First-principles data

An O atom (bonded to 1 In, 1 Ga and 1 Zn; 2.85 Å from the defect) at an O vacancy holding one H (charge -1; as H on metal; the missing O was bonded to 1 Ga and 2 Zn; nearest metals Zn at 1.3 Å, Zn at 1.6 Å, Ga at 1.7 Å, In at 3.1 Å and Zn at 3.5 Å) in low-density a-InGaZnO₄ model with ρ = 5.24 g·cm⁻³ was studied in r2SCAN meta-GGA (remark: not checked against measurements; a learned potential made the glass; metals trap two of the electrons, and in HSE06 such forms are almost never as stable as charge +1; without the cell's charged background, about 0.2 eV higher per unit of positive charge; with the core hole its sign may differ), where its O 1s BE shift (initial state only) vs. mean O BE of the defect-free film equals -0.45 eV and its initial-state contribution to the O 1s binding energy shift, referenced to the same atom with no defect present equals -0.28 eV.